Within B3LYP-D4/C-PCM, the third transition state in the aqueous cleavage of the Hf-O bond of Hf(OH)3-OZr(OH)3 (a cluster model of doped or mixed HfO2) by HF with H3O⁺ (3 further explicit waters, etchant at 1 mol/L, its parts already together, a path on which the metal first binds the new group; at this point: Hf-O breaks) is found to have a distance between the central Hf and the leaving O of 2.897 Å and a magnitude of the imaginary frequency ν‡ of 86 1/cm.

the gas-phase protolysis Hf(CH3O)3(OH) + H2O → Hf(CH3O)2(OH)2 + CH3OH was studied in ωB97X-D3(BJ), where its length of the new hafnium–oxygen bond in the first reaction product equals 1.94 Å, its Mayer bond order of the new Hf-O bond in the first product equals 0.98, its Hf Hirshfeld charge (first product) equals 0.88 e, its distance between the newly bonded H and O atoms in the second product equals 0.96 Å and its BO_Mayer(H–O) of the new bond in product 2 equals 0.98.